[PBEsol] K2NiH4 (space group I4/mmm): theoretical band gap = 0.0 eV